First-principles data

r2SCAN+rVV10 run on 8-layer stack of BN in Ab Bc Ca Ab Bc Ca Ab Bc stacking, sites lettered from the bottom, anions in capitals (remark: not checked against measurements) finished: share of the CBM partial charge density in layer 3 from the bottom = 0.00 %, share of the CBM partial charge density in layer 4 from the bottom = 2 %, share of the CBM partial charge density in layer 5 from the bottom = 10 %, share of the CBM partial charge density in layer 6 from the bottom = 24 %, share of the CBM partial charge density in layer 7 from the bottom = 37 %, share of the CBM partial charge density in layer 8 from the bottom = 26 %